Computed values

r2SCAN + spin-orbit coupling predicts that rhombohedral KAtO₃ in No. 160 has a spin splitting of the valence band of 820 meV, a valence-band spin-splitting constant of 2.2 eV Å, a spin splitting of the conduction band of 2300 meV and a conduction band spin splitting parameter α_c of 4.4 eV Å.
r2SCAN + spin-orbit coupling gives CaNiO3 in P63/mmc a spin splitting of the valence band of 0.00 meV, a valence-band spin-splitting constant of 0.00 eV Å, a spin splitting of the conduction band of 0.00 meV and a conduction band spin splitting parameter α_c of 0.00 eV Å.
r2SCAN + spin-orbit coupling predicts that trigonal Bi₃SBr₇ in No. 156 has a spin splitting of the valence band of 35 meV, a spin splitting of the conduction band of 32 meV and a conduction band spin splitting parameter α_c of 0.51 eV Å.
r2SCAN + spin-orbit coupling gives trigonal NaMg₂CoH₈ in No. 164 a spin splitting of the valence band of 0.00 meV, a valence-band spin-splitting constant of 0.00 eV Å, a spin splitting of the conduction band of 0.00 meV and a conduction band spin splitting parameter α_c of 0.00 eV Å.
r2SCAN + spin-orbit coupling predicts that BiN2F3 in P21/m has a spin splitting of the valence band of 0.00 meV, a valence-band spin-splitting constant of 0.00 eV Å, a spin splitting of the conduction band of 0.00 meV and a conduction band spin splitting parameter α_c of 0.00 eV Å.
r2SCAN + spin-orbit coupling predicts that orthorhombic NaLa₂AlS₅ in No. 36 has a spin splitting of the valence band of 0.00 meV and a spin splitting of the conduction band of 1 meV.
r2SCAN + spin-orbit coupling gives langasite-type Sr₃Al₃TaSi₂O₁₄ a spin splitting of the valence band of 0.00 meV, a spin splitting of the conduction band of 24 meV and a conduction band spin splitting parameter α_c of 0.19 eV Å.
r2SCAN + spin-orbit coupling predicts that trigonal CdThTeO₆ in No. 163 has a spin splitting of the valence band of 0.00 meV, a valence-band spin-splitting constant of 0.00 eV Å, a spin splitting of the conduction band of 0.00 meV and a conduction band spin splitting parameter α_c of 0.00 eV Å.
r2SCAN + spin-orbit coupling predicts that monoclinic SnIrSe in No. 14 has a spin splitting of the valence band of 0.00 meV, a valence-band spin-splitting constant of 0.00 eV Å, a spin splitting of the conduction band of 0.00 meV and a conduction band spin splitting parameter α_c of 0.00 eV Å.
r2SCAN + spin-orbit coupling predicts that triclinic C₂₆H₃₂F₂S₂ in No. 2 has a spin splitting of the valence band of 0.00 meV, a valence-band spin-splitting constant of 0.00 eV Å, a spin splitting of the conduction band of 0.00 meV and a conduction band spin splitting parameter α_c of 0.00 eV Å.
r2SCAN + spin-orbit coupling predicts that tetragonal Mg₂TeS in No. 122 has a spin splitting of the valence band of 0.00 meV and a spin splitting of the conduction band of 0.00 meV.
r2SCAN + spin-orbit coupling gives monoclinic K₃CeBr₇ in No. 8 a spin splitting of the valence band of 19 meV, a valence-band spin-splitting constant of 0.13 eV Å and a spin splitting of the conduction band of 16 meV.
r2SCAN + spin-orbit coupling gives cubic LiTl₂AsF₆ in No. 225 a spin splitting of the valence band of 0.00 meV, a valence-band spin-splitting constant of 0.00 eV Å, a spin splitting of the conduction band of 0.00 meV and a conduction band spin splitting parameter α_c of 0.00 eV Å.
r2SCAN + spin-orbit coupling gives monoclinic Na₂Lu₃(TeO₃)₄I₃ in No. 13 a spin splitting of the valence band of 0.00 meV, a valence-band spin-splitting constant of 0.00 eV Å, a spin splitting of the conduction band of 0.00 meV and a conduction band spin splitting parameter α_c of 0.00 eV Å.
r2SCAN + spin-orbit coupling gives cubic FrTaN₂ in No. 227 a spin splitting of the valence band of 0.00 meV, a valence-band spin-splitting constant of 0.00 eV Å, a spin splitting of the conduction band of 0.00 meV and a conduction band spin splitting parameter α_c of 0.00 eV Å.
r2SCAN + spin-orbit coupling gives CuAlS2 in P-4m2 a spin splitting of the valence band of 0.00 meV, a valence-band spin-splitting constant of 0.07 eV Å and a spin splitting of the conduction band of 0.00 meV.
r2SCAN + spin-orbit coupling predicts that rhombohedral Tl₂NpTa₃O₁₂ in No. 166 has a spin splitting of the valence band of 0.00 meV, a valence-band spin-splitting constant of 0.00 eV Å, a spin splitting of the conduction band of 0.00 meV and a conduction band spin splitting parameter α_c of 0.00 eV Å.
r2SCAN + spin-orbit coupling predicts that monoclinic CoTeCl in No. 12 has a spin splitting of the valence band of 0.00 meV, a valence-band spin-splitting constant of 0.00 eV Å, a spin splitting of the conduction band of 0.00 meV and a conduction band spin splitting parameter α_c of 0.00 eV Å.
r2SCAN + spin-orbit coupling predicts that AgPS4 in P-1 has a spin splitting of the valence band of 0.00 meV, a valence-band spin-splitting constant of 0.00 eV Å, a spin splitting of the conduction band of 0.00 meV and a conduction band spin splitting parameter α_c of 0.00 eV Å.
r2SCAN + spin-orbit coupling predicts that triclinic C₁₄H₃₂I₄P₂Se₂ in No. 2 has a spin splitting of the valence band of 0.00 meV, a valence-band spin-splitting constant of 0.00 eV Å, a spin splitting of the conduction band of 0.00 meV and a conduction band spin splitting parameter α_c of 0.00 eV Å.
r2SCAN + spin-orbit coupling predicts that monoclinic KLiWS₄ in No. 11 has a spin splitting of the valence band of 0.00 meV, a valence-band spin-splitting constant of 0.00 eV Å, a spin splitting of the conduction band of 0.00 meV and a conduction band spin splitting parameter α_c of 0.00 eV Å.
r2SCAN + spin-orbit coupling gives triclinic CaPO₃F·2H₂O in No. 2 a spin splitting of the valence band of 0.00 meV, a valence-band spin-splitting constant of 0.00 eV Å, a spin splitting of the conduction band of 0.00 meV and a conduction band spin splitting parameter α_c of 0.00 eV Å.
r2SCAN + spin-orbit coupling gives C11H12N4O7S in P1 a spin splitting of the valence band of 0.00 meV and a spin splitting of the conduction band of 0.00 meV.
r2SCAN + spin-orbit coupling gives triclinic C₁₆H₁₅ClN₄O₂ in No. 2 a spin splitting of the valence band of 0.00 meV, a valence-band spin-splitting constant of 0.00 eV Å, a spin splitting of the conduction band of 0.00 meV and a conduction band spin splitting parameter α_c of 0.00 eV Å.
r2SCAN + spin-orbit coupling predicts that trigonal KHgSbBr₆ in No. 149 has a spin splitting of the valence band of 16 meV, a valence-band spin-splitting constant of 0.10 eV Å and a spin splitting of the conduction band of 0.00 meV.
r2SCAN + spin-orbit coupling gives rhombohedral Zn₄Se₃S in No. 160 a spin splitting of the valence band of 0.00 meV and a spin splitting of the conduction band of 0.00 meV.
r2SCAN + spin-orbit coupling predicts that rhombohedral HgCdSeS in No. 160 has a spin splitting of the valence band of 4 meV, a valence-band spin-splitting constant of 0.09 eV Å, a spin splitting of the conduction band of 1 meV and a conduction band spin splitting parameter α_c of 0.52 eV Å.
r2SCAN + spin-orbit coupling gives SrGeP2 in I-42d a spin splitting of the valence band of 0.00 meV and a spin splitting of the conduction band of 3 meV.
r2SCAN + spin-orbit coupling gives tetragonal Sr₂UO₂N₂ in No. 139 a spin splitting of the valence band of 0.00 meV, a valence-band spin-splitting constant of 0.00 eV Å, a spin splitting of the conduction band of 0.00 meV and a conduction band spin splitting parameter α_c of 0.00 eV Å.
r2SCAN + spin-orbit coupling gives tetragonal CaSn₂S₃ in No. 139 a spin splitting of the valence band of 0.00 meV, a valence-band spin-splitting constant of 0.00 eV Å, a spin splitting of the conduction band of 0.00 meV and a conduction band spin splitting parameter α_c of 0.00 eV Å.
r2SCAN + spin-orbit coupling predicts that monoclinic Ca₆AsP₂Br₃ in No. 12 has a spin splitting of the valence band of 0.00 meV, a valence-band spin-splitting constant of 0.00 eV Å, a spin splitting of the conduction band of 0.00 meV and a conduction band spin splitting parameter α_c of 0.00 eV Å.
r2SCAN + spin-orbit coupling predicts that C4HBr2NO2 in P21/c has a spin splitting of the valence band of 0.00 meV, a valence-band spin-splitting constant of 0.00 eV Å, a spin splitting of the conduction band of 0.00 meV and a conduction band spin splitting parameter α_c of 0.00 eV Å.